We ran rev-vdW-DF2//r2SCAN+rVV10 on the reaction Al(acac)* + 2 F* → Al vacancy + AlF2(acac)(g) at a top Al atom (originally bonded to 4 F and 2 O) on a-AlOF (rebuilt surface geometry, in-plane cell area 1.39 nm²) (remark: not checked against measurements; one site of one small amorphous model) and found that its energy required for desorption of the etch product is 4.50 eV.